When TaMo2W3Al2 (C2) is calculated with revTPSS (remark: doubtful: it includes the strain energy of another functional's geometry), the formation energy is -0.15 eV atom⁻¹.
We ran DFT-PBEsol on PbZn4S3Se2 (I4mm) and found that its formation energy is -0.44 eV atom⁻¹.
When TiPdSi (P63mc) is calculated with MACE-MPA-0 (machine-learned potential) (remark: doubtful: it relaxed to a cell whose proportions differ from the given one's by over 8%), the formation energy is -0.75 eV atom⁻¹.
We ran DFT-HSE06 on KSc2NbO6 (R3) (remark: doubtful: it includes the strain energy of another functional's geometry) and found that its formation energy is -3.12 eV atom⁻¹.